According to transition-state theory on r²SCAN+rVV10 (no better than guessing on published processes), the initial uptake of Mo(CO)6 with no inhibitor on wurtzite CoO(0001) with 5.7 bridging OH per nm² (a model of cobalt's native oxide) versus amorphous SiO2 with 4.1 OH per nm² (precursor partial pressure 10 Pa) (remark: this method missed its lab check on sticking probabilities; first steps on ideal surfaces, not a film's selectivity; one patch of a glass that a learned potential made; the slab has a lower form; this approach missed its lab check on selectivity) has a log10(rate on oxidised Co / rate on SiO₂) at 150 °C of 1.4, a log10(rate on oxidised Co / rate on SiO₂) at 250 °C of 1.0 and a log10(rate on oxidised Co / rate on SiO₂) at 350 °C of 0.8.